Calculated properties

| Crystal | Symmetry | Method | Remark | Result |
|---|---|---|---|---|
| Fm-3m ScB$_{12}$ (100)/P6$_{3}$mc AlN (11-20) | - | r2SCAN+rVV10 | - | shortest distance across 1.50 Å; interface dipole 1.07 eV |
| PtSeTe on MoSSe | - | r2SCAN+rVV10 with HSE06 band edges | - | electron barrier from the lower sheet into the upper -0.0955 eV |
| Ia-3 Sc$_{2}$O$_{3}$ (110) with a F-43m BAs (110) overlayer | - | r2SCAN+rVV10 with HSE06 band edges | - | valence offset (film less substrate) 4.29 eV; conduction offset (film less substrate) 0.359 eV |
| Y$_{2}$Cu$_{3}$Ga | Fmmm, orthorhombic | DFT-r2SCAN | - | density 6.41 g/cm³; energy above competing phases 39 meV/atom; cohesive energy 4.17 eV/atom; states at Fermi level 0.62 per eV per atom |
| Pnma Ni$_{2}$Si (001) on P6$_{3}$/mmc K$_{3}$Sb (10-11) | - | r2SCAN+rVV10 with HSE06 band edges | this method failed a lab check: a barrier's change between two metals on one substrate | electron barrier -0.313 eV; hole barrier 1.18 eV |
| Cmcm HfGe2(010) on Pm-3m SrTiO3(100) | - | r2SCAN+rVV10 | - | shortest distance across 2.00 Å; interface dipole 2.36 eV |
| Fm-3m NaCl(100) on I-42m Ag2ZnSnS4(110), fit 2 | - | r2SCAN+rVV10 | - | work of separation 0.212 J/m²; shortest distance across 2.62 Å; interface dipole -1.00 eV |
| HfRe on amorphous HfO2 | - | r2SCAN with HSE06 band edges | a learned potential made the glass; doubtful | hole barrier 4.31 eV |